DFT results

Crystal, Symmetry, System, Method, Remark, Result
LiAg3I4, C2/m, -, mBJ, -, mean electron effective mass 0.42 electron masses
Sr2SnTiO6, Fm-3m, -, PBEsol, -, lattice constant a 7.955 Å; density 5.776 g/cm³; mean distance to the nearest neighbour 2.127 Å; shortest distance from Ti to its first shell of neighbours 1.944 Å; longest distance from Ti to its first shell of neighbours 1.944 Å
MgSiN2 (magnesium silicon nitride), P3m1, "(0001) biaxial strain, ε = +1.5%", RPBE, -, lowest optical phonon at the zone centre (negative if imaginary) 213.9 cm⁻¹
GeSi5, P3m1, at a pressure of 2 GPa, PBEsol, without LO-TO splitting, highest zone-center phonon frequency 509 cm⁻¹
Ta2PbSiGe4, P-42m, "(001) biaxial strain, ε = +2%", PET-MAD-S 1.6 (machine-learned potential), -, volume 26.3 Å³ per atom
Mo3Ag, P2/m, uniaxially strained by -1.5% along [100], LDA, -, longest distance from Mo to its first shell of neighbours 3.115 Å; mean transverse strain 0.637 %
GeSi3C3Sn, P3m1, uniaxially strained by -0.5% along [1-100], PBEsol, doubtful, lattice constant c 11.47 Å; shortest distance from Ge to its first shell of neighbours 2.286 Å
PbSnCl4, R-3m, -, GLLB-SC, -, hole mass (harmonic mean over directions) 1.923 m_e
LiAg3Ir2O6, C2/m, uniaxially strained by -2% along [010], PBE, -, "density of states within about 0.4 eV of the Fermi level 0.480 states/eV per atom; spin polarisation near the Fermi level -40.97 %; largest spin moment on one atom 0.620 μB; energy relative to the unstrained cell 1.520 meV/atom; uniaxial stress, positive in tension -1.683 GPa"
Cr4V2Si5, Ibam, -, PBE, -, net magnetic moment 0.24 μB per atom
KNaGa2O4, P-1, -, PBE, doubtful: it includes the strain energy of another functional's geometry, energy relative to the C2/m order 2.338 meV/atom
SnMoS2Se2, P3m1, "under biaxial strain of +1.6% in the (0001) plane, other dimensions fixed", WC, -, density of states within about 0.2 eV of the Fermi level 0.242 states/eV per atom